Formula & Case & Method & Remark & log10(s$_{r}$) at 300 °C, with s$_{r}$ the reactive sticking coefficient without blocking by the layer \\
\hline
Si$_{2}$H$_{6}$* → SiH$_{3}$SiH$_{2}$* + H* reaction on dmap-precovered (1.9 dmap/nm²) NiSi(111) with Ni/Si termination & 1.54 nm² cell, dmap: 1-dimethylamino-2-propoxide & harmonic transition-state theory on rev-vdW-DF2 & this method missed its lab check on clean surfaces' barriers; the layer has a lower arrangement that the search missed; the surface itself rearranges & -0.7 \\